HISS predicts that interstitial O near the interfaces of the Hf0.5Zr0.5O2/SiO2 stack on Si(001) (0.2 Å into the amorphous SiO2 from interface 3, the second interface of SiO2 with Hf0.5Zr0.5O2, bonded to 1 Hf + 2 Si at charge -2) (remark: one site in one model; shallow levels aren't counted) has a stable charge across the gap of Si of -2 e.
HSE06 (partly with r2SCAN force constants) + T-matrix and Boltzmann transport predicts that Ga on Zn's site in zinc-blende ZnSe (space group F-43m) (charge +1, no free-carrier scattering, 1e20 defects/cm³) (remark: the same calculation in r2SCAN missed its lab check on dopants that give free carriers; the defect's scattering is probably a little low) has a lattice thermal conductivity at 300 K (with only the defect's force-constant change) of 16.2 W/(m K).